sapphire (Al₂O₃), Niᵢ, charge +1, spin 1/2, about Ci symmetry, nucleus: Al with 6 O at 1.84 to 1.97 Å, 3.67 Å from the atom with the most spin, mean of 2 alike by HSE06 hybrid DFT (remark: the isotropic part lacks core polarization) → smallest-magnitude principal value of the ²⁷Al hyperfine tensor 2.39 MHz, principal ²⁷Al hyperfine coupling of second-largest magnitude 2.62 MHz, aluminum-27 A-tensor principal value with the largest magnitude 4.28 MHz
monolayer ZrSSe on monolayer ZrS₂, S-Zr-Se from the bottom, in the stacking halfway between AbC AbC and AbC BcA, stacking written from the bottom layer up, anion sites capitalized, lattice mismatch fully accommodated by strain by HSE06-D3(BJ) on r2SCAN+rVV10 geometries (remark: not checked against measurements; sensitive to the layer spacing, which this method didn't relax) → relative stacking energy (AbC AbC taken as zero) 35.83 meV per unit cell
hydroxylated α-cristobalite SiO₂(101) (single silanols, 4.9 OH/nm²), band of the bend of OH bonded to Hf (one mode per cell) at the reacting site after the step O-HfCl(OH)2* + H2O → O-Hf(OH)3* + HCl (earlier: HfCl4 binds at O-H and loses Cl as HCl, then H2O replaces the grafted group's Cl with OH, releasing HCl (twice)), cell area 1.6 nm² by GGA-PBEsol (remark: not checked against measurements; the product may have lower forms; less sure, as it couples to atoms that were held) → IR intensity per cell with the field normal to the surface 12 km/mol
gaseous TaF4(NiPr2), name: (diisopropylamido)tetrafluorotantalum by ωB97M-V//ωB97X-D3(BJ) → N 2p character of the vertically ionized orbital 60 %, C 2p character of the vertically ionized orbital 18 %, Ta 5d character of the vertically ionized orbital 10 %, F 2p character of the vertically ionized orbital 6 %, root-mean-square (RMS) radius of the orbital from which the electron is removed in vertical ionization 1.7 Å
amorphous oxide of Ga and Zn in the atomic ratio 1:1, Ga atom (bonded to 4 O; 3.84 Å from the defect) at an O vacancy (charge +2; the missing O was bonded to 2 Ga and 1 Zn; nearest metals Zn at 2.5 Å, Ga at 2.9 Å, Ga at 2.9 Å, Zn at 2.9 Å and Ga at 3.1 Å) by HSE06 on r2SCAN geometries (remark: such values missed their lab check; a learned potential made the glass; includes a lasting rearrangement of the glass) → quadrupole interaction constant C_Q of the ⁷¹Ga nucleus -19.0 MHz
hydroxylated m-HfO₂(1̄11) (2.3 terminal OH and 2.3 μ-OH per nm²), band of the Hf-O stretch of OH bonded to two Hf (mixed with the Hf-F stretch of F bonded to Hf and W; the higher in wavenumber of 2 such; one mode per cell) at the reacting site after the step O-H* + WF6 → O-WF5* + HF, cell area 1.3 nm² by r2SCAN+rVV10 (remark: other bonds also changed, which the equation doesn't show; the product may have lower forms) → average length of the stretching bonds 2.093 Å, Cartesian spring constant between the bonded atoms along the internuclear axis 7.9 eV/Å²
OH/H-terminated Si₀.₅Ge₀.₅(100), OH on dimer Si and H on dimer Ge, on alternate sides of the row, recoil ejection of GeH from the surface, COM kick to GeH along the outward normal, 3 Ge-Si bonds to slab, group's Ge at depth 2.14 Å from topmost atom, A_cell = 1.22 nm², T = 0 K by r2SCAN+rVV10 on r2SCAN geometries (remark: not checked against measurements) → frozen-geometry removal energy E_rem of neutral GeH 6.46 eV
cleavage of the Si-H bond of SiH(GeH₃)₂-H (a cluster model of SiGe) by OH⁻ with N(CH₃)₄⁺ in aqueous solution, explicit solvation by 3 extra waters, 1 molar etchant in preassociated form, associative channel by ωB97M-V/SMD//B3LYP-D4 (remark: this method missed its lab check; rough, as its top isn't a saddle) → gas-phase ΔEel part of the activation Gibbs energy at 25 °C -33.5 kJ mol⁻¹, continuum solvation contribution to the Gibbs energy of activation at 25 °C 46.1 kJ mol⁻¹, ΔZPVE term in ΔG‡ (25 °C) -2.9 kJ mol⁻¹, ΔH‡_thermal (25 °C, excl. ZPE) 1.7 kJ mol⁻¹, activation entropy term −TΔS‡ at 25 °C 50.0 kJ mol⁻¹
*N₂H₄ → *NH₂NH + *H on N(CH₃)₂*-precovered Mo(110), 2.7 N(CH₃)₂* nm⁻², surface cell area 1.12 nm² by r2SCAN+rVV10//rev-vdW-DF2 (remark: the same calculation in rev-vdW-DF2 missed its lab check on clean surfaces' barriers) → forward barrier Ea,fwd, referenced to the adsorbed reactant 0.39 eV, Ea,rev (from separately adsorbed products) 1.97 eV, change in transition-state energy from the clean surface, with both energies relative to the gas 0.23 eV
0.8 nm⁻² HCl adsorbed on β-Si₃N₄(101̄0) with 4.5 nm⁻² NH₂ and 4.5 nm⁻² NH, 1.32 nm² surface cell by HSE06//r2SCAN+rVV10 → valence band maximum of the slab's upper half relative to vacuum -5.68 eV, E_CBM − E_vac for the slab's top half -1.02 eV
amorphous ZrO2 on amorphous SiO2, O atom (bonded to 3 Zr at 2.00 to 2.39 Å; 1.6 Å from the defect's centre; 2.0 Å into the amorphous ZrO2 from the interface) at an O vacancy (charge +1; spin moment 1 μB; 2.8 Å into the amorphous ZrO2 from the interface) in a stack by r2SCAN ΔSCF on HSE06 geometries (remark: atoms' shifts narrowly missed their lab check; one small model of the interface; the mean of any spin-split line; includes a wider rearrangement of the stack; atoms move off their sites) → O 1s core-level shift relative to the same atom in the defect-free structure -0.28 eV
fluorine-on-oxygen substitutional defect in amorphous indium-gallium-zinc oxide (In:Ga:Zn molar ratio of 4:2:3), where the host O had bonds of 1.80 Å to Ga, 1.89 Å to Zn and 2.14 Å to In by DD-PBE0 (remark: a learned potential made the glass; not checked against measurements; one site in one model) → Fermi level, counted upwards from the conduction band minimum, at which the ion takes two electrons and parts into a neutral O vacancy and a distant ion (charge +1) 0.21 eV
InGaZnO4 (P2/m), N on O's site next to Zn on Ga's site, with its cations ordered, on the O site with 2 Ga + 2 Zn neighbours at a mean 1.99 Å, net spin 2 μB at charge 0 and 1 μB at charge -1, in a metastable form at charge -1 by DD-r2SCAN (remark: one charge is never the lowest (negative U); the pair isn't bound at some charges; such values missed their lab check) → 0 K emission peak width (FWHM) for capture of a CBM electron by the 0 charge state 0.49 eV, emission FWHM at 0 K for hole capture in charge state -1 0.43 eV
a-InGaZnO (In:Ga:Zn = 1:2:1), O atom (neighbours Ga at 1.84 Å (which has 4 O), Ga at 1.85 Å (4 O), Ga at 2.03 Å (5 O); 2.85 Å from the defect) at interstitial H (charge -1; as H on metal; nearest metals Ga at 1.5 Å, Ga at 2.6 Å, Ga at 2.8 Å, Ga at 3.4 Å and Zn at 3.4 Å) by LAK on r2SCAN geometries (remark: such values missed their lab check; a learned potential made the glass; usually not the lowest form at this charge; includes a lasting rearrangement of the glass) → ¹⁷O quadrupolar coupling constant C_Q 6.14 MHz, asymmetry ηQ of the quadrupole coupling tensor 0.35
subsurface F interstitial in Cu(111), most favorable subsurface site in the top 2.15 Å for the most weakly adsorbed atom at a coverage of 5.9 F atoms per nm² (3 per supercell), the rest left on the surface by RPBE on rescaled rev-vdW-DF2 geometries (remark: the same calculation in rev-vdW-DF2 missed its lab check on pure metals; a host atom moved far off its site; metastable, as a structure with another adatom moved lies lower) → energy relative to the F adatom 2.26 eV
atomically adsorbed hydrogen on N-covered Mo₃Si(110) (Si-terminated, initial N coverage 14.8 per nm²), surface cell area 1.35 nm² by rev-vdW-DF2 (remark: the surface itself rearranges; the layer rearranges into a lower form than its reference; the layer has a lower arrangement that the search missed; may include a further rebuilding of the surface) → net adsorbate charge (Bader partitioning of the electron density) -0.64 e, highest harmonic vibrational frequency of the adsorbate 2156 cm^-1
bare (111)-oriented aluminum surface, ordered monolayer of the thiol C8H18S (R-SH → RS* + ½ H2, R = octyl), 2-molecule cell, 4.15 molecules/nm² by r2SCAN+rVV10 on rev-vdW-DF2 geometries (remark: this kind of calculation missed its lab check; such changes were mostly too negative; a thicker slab binds a little more weakly) → WF shift vs. uncoated substrate -0.98 eV
diamond cubic Si (Fd-3m), Au on Si's site next to interstitial vanadium (V, which isn't a vacancy), charge +1, spin 1/2, about C2v symmetry, nucleus: V with 9 Si at 2.43 to 2.77 Å and 1 Au at 2.75 Å, part of the defect and with the most spin by HSE06 hybrid DFT (remark: transition-metal guests' couplings missed their lab check; the ground state is unsure; may be spin-contaminated; the orbital term is left out, and may be large) → isotropic ⁵¹V hyperfine coupling constant -170 MHz, ⁵¹V anisotropic hyperfine coupling constant b (A∥ = A_iso + 2b) 18.6 MHz
4H-SiC, Pd_Si, 4H polytype, charge -1, spin 3/2, on the hexagonal site of Si, about C3v symmetry, nucleus: Pd with 4 C at 2.08 to 2.09 Å, part of the defect and with the most spin by HSE06 hybrid DFT (remark: transition-metal guests' couplings missed their lab check; the orbital term is left out, and may be large) → ¹⁰⁵Pd axial hyperfine constant b (with A∥ = a + 2b) 0.50 MHz
clean (110) facet of In₀.₅Ga₀.₅As, etch step HBr(g) → Br (on 1 In) + H (on 1 As) (HBr splitting its H-Br bond, starting over In and As), 1.46 nm² surface cell by HSE06-D3(BJ)//r2SCAN+rVV10 (remark: not checked against measurements; the alloy is an ordered stand-in) → reactant adsorption energy (negative if bound) -0.49 eV, ΔE (separated reactants → product) -1.43 eV, energy change for the same dissociation from isolated reactants to the lowest-energy product found, in any bonding arrangement -1.56 eV
decomposition Al(C₂H₅)I* → AlI* + C₂H₅* on θ-CuAl₂(101) with Al/Cu termination by optB88-vdW//rev-vdW-DF2 (remark: the same calculation in rev-vdW-DF2 missed its lab check) → forward barrier Ea,fwd, referenced to the adsorbed reactant 0.88 eV
a-InGaZnO (In:Ga:Zn = 5:1:6), H atom (neighbours Zn at 1.60 Å (which has 3 O), Zn at 1.69 Å (4 O); nearest O at 2.27 and 2.57 Å) at an O vacancy with one H 2.4 Å away (charge 0; as H on metal; the missing O was bonded to 2 In and 2 Zn; the metals nearest to the vacant site are In at 1.8 Å, In at 2.0 Å, In at 2.5 Å, Zn at 2.5 Å and Zn at 2.8 Å) by LAK on r2SCAN geometries (remark: a learned potential made the glass; it may ionize in a larger cell; this form is never the stable one in HSE06) → spin-up minus spin-down s-electron count in the atomic PAW sphere 0.016 electrons
gaseous MnCp(CO)(SMe2), name: carbonyl(cyclopentadienyl)(dimethyl sulfide)manganese by binary-encounter-Bethe (BEB) theory on Hartree-Fock orbitals with an ωB97M-V threshold (remark: not checked against measurements) → Maxwellian electron-impact ionization rate coefficient at Te = 2 eV 1.4e-15 m³/s, Maxwellian electron-impact ionization rate coefficient at Te = 3 eV 7.1e-15 m³/s, Maxwellian electron-impact ionization rate coefficient at Te = 5 eV 3.6e-14 m³/s, Maxwellian electron-impact ionization rate coefficient at Te = 10 eV 1.7e-13 m³/s
adsorbate-free β-Ga₂O₃(010), N atom (bonded to 2 C and Si, and to Ga of the surface) of intact adsorbed SiMe3(NMe2), adsorbed at a surface density of 0.73 × 10¹⁴ per cm² by PBEsol ΔSCF on r2SCAN+rVV10 geometries (remark: its lab check passed, but had no case like this; the surface is metastable, as it has a lower form) → N 1s core-level binding energy (CLBE, from the surface's pre-adsorption vacuum level, aligned to one measured peak) 405.70 eV
amorphous oxide of In and Ga in the atomic ratio 3:1, O atom (of those within 4 Å) whose 1s level changes most at an O vacancy holding one H (charge +1) by r2SCAN meta-GGA (remark: such values missed their lab check; a learned potential made the glass; some sites aren't minima in HSE06; some sites include a lasting rearrangement of the glass) → absolute value of C_Q(¹⁷O), averaged over the 5 sites with 3 In + 1 Ga coordination 2.14 MHz, ¹⁷O NQCC magnitude abs(C_Q), averaged over the 7 sites where it is bonded to 4 In 2.25 MHz
AgBiP₂S₆ monolayer isostructural with monolayer CuInP₂S₆, relaxed from a polar start, dipole up by GGA-PBEsol (remark: not checked against measurements) → calculated bandgap energy 1.98 eV
Ga₃AlP₄ (P4̄3m), Ir_Al, ordered alloy by r2SCAN with HSE06 band edges (remark: spin-orbit coupling matters here, and is left out; less sure for a partly filled d or f shell; a charge may not be stable) → (-2/-1) thermodynamic transition level above the valence band edge 2.08 eV, (-2/-1) thermodynamic transition level below the conduction band edge 0.21 eV
wurtzite AlN, Pt_Al, charge +1, spin 1, about C3v symmetry, nucleus: Al with 4 N at 1.88 to 1.90 Å, 5.39 Å from the atom with the most spin, mean of 3 alike by DD-PBE0 on HSE06 geometries → ²⁷Al quadrupolar coupling constant 1.90 MHz, ∫(ρ↑ − ρ↓) dV over the atom's Voronoi cell -0.001 electrons
Si–H bond cleavage in SiH₂(OH)-H by F⁻ in aqueous solution, associative pathway, 3 additional explicit waters, etchant concentration 1 mol/L by ωB97M-V/C-PCM//B3LYP-D4 (remark: this method missed its lab check) → Gibbs free energy of the reactant complex relative to the separated reactants at 25 °C 16.5 kJ mol⁻¹, ΔG_TS1 relative to the sum of the isolated reactants (Si–F bond making, T = 25 °C) 36.3 kJ mol⁻¹, relative free energy ΔG of the adduct IM1 at 25 °C (separated reactants taken as zero) 21.3 kJ mol⁻¹, ΔG of the second intermediate vs. separated reactants (bond broken, new group bound to the center, 25 °C) 66.9 kJ mol⁻¹, ΔG(TS3, H transfer) vs. separated reactants at 25 °C 76.5 kJ mol⁻¹, ΔG of the product complex vs. separated reactants (25 °C) -56.0 kJ mol⁻¹
wurtzite ZnO (P63mc), F on O's site next to interstitial H, net spin 1 μB at charge +1 and 0 μB at charge 0 by HSE06 hybrid DFT (remark: one charge is never the lowest (negative U); the pair isn't bound at some charges; such energies were too low in their lab check) → vertical PL energy, conduction band electron captured by the defect at q = +1 0.16 eV, vertical photoionisation energy for electron release from charge state 0 2.43 eV, vertical optical emission energy, defect to valence band, charge 0 before capture 0.12 eV, vertical photoionisation energy for hole release from charge state +1 2.39 eV
rhombohedral BaTiO₃ (R3m), Pb_Ti by r2SCAN meta-GGA → lead Bader net charge at a total defect charge of 0 2.20 e, lead Bader net charge at a total defect charge of -2 1.41 e
the gas-phase ligand exchange MoH2Cl2 + BH3 → MoH3Cl + BH2Cl by PW6B95-D3(BJ)//ωB97X-D3(BJ) (remark: not checked against measurements) → ΔrH(298 K) 52.7 kJ mol⁻¹